## MnFe2Co2 [C2/m]
DFT (PBEsol) results
remark: doubtful
DOS within ~0.4 eV of EF: 1.373 states/eV per atom
near-EF spin polarization: -18.95 %
maximum site-projected spin moment: 1.530 μB

## fluorite-type CoSi2 [Fm-3m], Na substituting for Si, 1 in 16
HSE06 hybrid DFT results
DOS within ~0.4 eV of EF: 0.301 states/eV per atom

## Cs2MoBr6 [Fm-3m], Br-site Se (Se_Br), 1 out of 24
r2SCAN meta-GGA results
DOS within ~0.4 eV of EF: 0.257 states/eV per atom
near-EF spin polarization: 98.56 %
net magnetic moment of the simulation cell (spin only): 7 μB
maximum site-projected spin moment: 1.633 μB

## Zr6Ti12O [R-3m]
DFT (PBEsol) results
DOS within ~0.4 eV of EF: 1.192 states/eV per atom

## Sr2ZnGa3Al4 [P-4m2], neutral Sr vacancy (V_Sr), 40-atom host supercell
HSEsol results
DOS within ~0.4 eV of EF: 0.246 states/eV per atom

## Sc10Ge4N3 [I4/mmm], neutral Ge vacancy (V_Ge) (12-fold site), 34-atom host supercell
HSEsol results
DOS within ~0.4 eV of EF: 0.548 states/eV per atom

## HfZrTi2Nb4Ge4 [Amm2]
r2SCAN meta-GGA results
DOS within ~0.4 eV of EF: 0.529 states/eV per atom
alloy formation enthalpy from the I4mm parent compounds HfTiNb2Ge2 and ZrTiNb2Ge2: 0.315 meV per atom

## W2TiMoTe8 [P-6m2], neutral W vacancy (V_W), 36-atom host supercell
BEEF-vdW results
DOS within ~0.4 eV of EF: 0.539 states/eV per atom

## D022 VAl3, vanadium-site Li (Li_V), 1 out of 9
DFT (PBEsol) results
DOS within ~0.4 eV of EF: 0.327 states/eV per atom

## Ca2Pd2Cu4P5 [I4/mmm]
r2SCAN meta-GGA results
DOS within ~0.4 eV of EF: 0.278 states/eV per atom

## ZrCrGe [P31m]
DFT-LDA results
DOS within ~0.4 eV of EF: 0.682 states/eV per atom
near-EF spin polarization: -2.65 %
maximum site-projected spin moment: 2.252 μB

## Ni6CuAgAl4 [I4/mmm]
r2SCAN meta-GGA results
DOS within ~0.4 eV of EF: 0.464 states/eV per atom
VRH shear modulus G: 61.56 GPa
isotropic Young's modulus in the Voigt–Reuss–Hill (VRH) scheme: 164.9 GPa
alloy formation enthalpy from the P4/mmm parent compounds Ni3CuAl2 and Ni3AgAl2: 22.31 meV per atom
ν (Hill average): 0.340
polycrystalline longitudinal elastic wave velocity vl: 5.881 km s⁻¹

## YbPdZn [Pnma]
N12 results
DOS within ~0.4 eV of EF: 0.369 states/eV per atom

## Sc3CoIn [P63/mmc], Rh substituting for Co, 1 in 6
r2SCAN+rVV10 results
DOS within ~0.4 eV of EF: 0.756 states/eV per atom

## Ca2Pd [P31m]
r2SCAN+rVV10 results
DOS within ~0.4 eV of EF: 0.454 states/eV per atom

## Mg4RhCu3 [P4/mmm], Au substituting for Rh, 1 in 4
r2SCAN meta-GGA results
DOS within ~0.4 eV of EF: 0.344 states/eV per atom

## BiAsSe [Pnma]
PBEsol+D3(BJ) results
DOS within ~0.4 eV of EF: 0.113 states/eV per atom

## In3S4 [I41/amd], In-site Ni (Ni_In) (6-fold site), 1 out of 12
r2SCAN meta-GGA results
DOS within ~0.4 eV of EF: 0.168 states/eV per atom
near-EF spin polarization: -27.14 %

## Ti2TaMo6 [C2/m], neutral Mo vacancy (14-fold site), 27-atom cell
DFT (PBEsol) results
DOS within ~0.4 eV of EF: 0.963 states/eV per atom

## Hf4ZrN4 [I4/m], Hf-site Na (Na_Hf), 1 out of 16
DFT (PBEsol) results
DOS within ~0.4 eV of EF: 0.360 states/eV per atom

## HfTa5N6 [P-3m1], N-site P (P_N) (site 3 of 3), 1 out of 24
mBEEF results
DOS within ~0.4 eV of EF: 0.300 states/eV per atom

## Ca2AuCuP2 [P-6m2], Au-site Mn (Mn_Au), 1 out of 4
HSE06 hybrid DFT results
DOS within ~0.4 eV of EF: 0.226 states/eV per atom
near-EF spin polarization: -16.68 %
net magnetic moment of the simulation cell (spin only): 4.159 μB
maximum site-projected spin moment: 3.561 μB

## SrPt3Ga2 [P6/mmm]
r2SCAN meta-GGA results
remark: doubtful
DOS within ~0.4 eV of EF: 0.222 states/eV per atom

## MgPt2Zn2Ga2 [R-3m], neutral interstitial H (H_i), 28-atom host supercell
r2SCAN meta-GGA results
DOS within ~0.4 eV of EF: 0.259 states/eV per atom

## Re3P4 [P-1]
DFT (PBEsol) results
DOS within ~0.4 eV of EF: 0.403 states/eV per atom

## HfPtAl [P-62c], neutral Hf vacancy (V_Hf), 36-atom host supercell
DFT (PBEsol) results
DOS within ~0.4 eV of EF: 0.469 states/eV per atom

## FePd3 [C2/m], Pd-site Ag (Ag_Pd) (site 3 of 3), 1 out of 24
HSE06 hybrid DFT results
DOS within ~0.4 eV of EF: 0.361 states/eV per atom
near-EF spin polarization: -45.31 %
net magnetic moment of the simulation cell (spin only): 35.22 μB
maximum site-projected spin moment: 3.834 μB

## Au3In4Sb2 [P3m1]
DFT (PBEsol) results
DOS within ~0.4 eV of EF: 0.350 states/eV per atom

## PbO2 [Pnma]
MS-B86bl results
remark: doubtful: the average over energy may be far from the value at the Fermi level itself, and can even change the other way
DOS within ~0.4 eV of EF: 0.590 states/eV per atom

## W [Pm-3n], Ag at a substitutional site (Ag_W) (14-fold site), 12.5% Ag doping
OFR2 results
DOS within ~0.4 eV of EF: 0.682 states/eV per atom

## CoAuCu4Sn6 [C2/m]
HSE12 results
DOS within ~0.4 eV of EF: 0.273 states/eV per atom

## RuCu3Al4 [P4/mmm]
r2SCAN meta-GGA results
DOS within ~0.4 eV of EF: 0.328 states/eV per atom